polar orthorhombic ZrO2, interstitial gold (Au_{i}) by DD-RSH-CAM (remark: a lower state may be missing; the carriers may be the host's own; a further charge may be stable; the guest may have taken a host atom's site; this method missed its lab check) -> lower limit of the stable charge states -1 e
diamond cubic Si (No. 227), substitutional hafnium atom (HfSi) by HSE06 hybrid DFT -> lower limit of the stable charge states 0.00 e
zinc-blende ZnTe, interstitial silicon (Si_{i}) by DD-RSH-CAM (remark: a lower state may be missing; the guest may have taken a host atom's site; a further charge may be stable; this method missed its lab check) -> lower limit of the stable charge states -2 e
3R-MoS2, interstitial cobalt (Co_{i}) by HSE06 hybrid DFT (remark: a lower state may be missing; this method missed its lab check) -> lower limit of the stable charge states 0.00 e
GeAsSe (No. 52), interstitial boron (B_{i}) by HSE06 hybrid DFT (remark: a lower state may be missing; this method missed its lab check) -> lower limit of the stable charge states -1 e
2H-WSe2, platinum replacing tungsten (PtW) by DD-RSH-CAM (remark: a charge may not be stable) -> lower limit of the stable charge states -2 e
low quartz (SiO2), arsenic replacing oxygen (AsO) by HSE06 hybrid DFT (remark: not checked against measurements) -> lower limit of the stable charge states -1 e
β-Si3N4, interstitial phosphorus (P_{i}) by DD-RSH-CAM (remark: a lower state may be missing; a further charge may be stable; this method missed its lab check) -> lower limit of the stable charge states -3 e
hexagonal La2O3 (P-3m1), Ni on La's site by r2SCAN with HSE06 band edges (remark: a further charge may be stable; this method missed its lab check) -> lower limit of the stable charge states -3 e
HfO2 (No. 29), palladium replacing hafnium (PdHf) by DD-RSH-CAM -> lower limit of the stable charge states -4 e
wurtzite AlN (No. 186), carbon replacing nitrogen (CN) by HSE06 hybrid DFT (remark: a further charge may be stable; not checked against measurements) -> lower limit of the stable charge states -1 e
cubic Y2O3 (Ia-3), Ti on Y's site, on the 8a site with 6 O neighbours at a mean 2.28 Å by HSE06 hybrid DFT (remark: the carriers may be the host's own; a charge may not be stable; a further charge may be stable; this method missed its lab check) -> lower limit of the stable charge states -1 e
3C-SiC, interstitial silver (Ag_{i}) by HSE06 hybrid DFT (remark: a lower state may be missing; a further charge may be stable; this method missed its lab check) -> lower limit of the stable charge states 0.00 e
3C-GaP, chlorine replacing phosphorus (ClP) by DD-RSH-CAM (remark: a charge may not be stable; a further charge may be stable) -> lower limit of the stable charge states -2 e
alpha-Al2O3 (No. 167), rhodium replacing aluminum (RhAl) by DD-RSH-CAM (remark: a further charge may be stable) -> lower limit of the stable charge states -4 e
LiNbO3-type LiTaO3, gallium replacing tantalum (GaTa) by r2SCAN with HSE06 band edges (remark: a further charge may be stable) -> lower limit of the stable charge states -2 e
ZnInGaO4 (No. 160), manganese replacing gallium (MnGa) by r2SCAN with HSE06 band edges (remark: a further charge may be stable; this method missed its lab check) -> lower limit of the stable charge states 0.00 e
tungstenite (WS2) (No. 194), gadolinium replacing tungsten (GdW) by DD-RSH-CAM (remark: a charge may not be stable; this method missed its lab check) -> lower limit of the stable charge states -3 e
ScAl7N8 (Cm), As on Al's site, an ordered alloy, on the 2a site with 4 N neighbours at a mean 1.91 Å by DD-RSH-CAM (remark: a charge may not be stable; a further charge may be stable) -> lower limit of the stable charge states -4 e
Cu2O (No. 224), aluminum replacing copper (AlCu) by HSE06 hybrid DFT (remark: a further charge may be stable) -> lower limit of the stable charge states 0.00 e
BN (No. 216), interstitial carbon (C_{i}) by r2SCAN with HSE06 band edges (remark: a lower state may be missing; a charge may not be stable) -> lower limit of the stable charge states -2 e
rhombohedral LiNbO3 (No. 161), copper replacing lithium (CuLi) by HSE06 hybrid DFT (remark: a further charge may be stable; this method missed its lab check) -> lower limit of the stable charge states 0.00 e
bixbyite In2O3 (Ia-3), interstitial Au by HSE06 hybrid DFT (remark: a lower state may be missing; a further charge may be stable; this method missed its lab check) -> lower limit of the stable charge states 0.00 e
In3AlAs4 (No. 215), interstitial phosphorus (P_{i}), alloy with an ordered atomic arrangement by DD-RSH-CAM (remark: a lower state may be missing; a further charge may be stable; a charge may not be stable; this method missed its lab check) -> lower limit of the stable charge states -1 e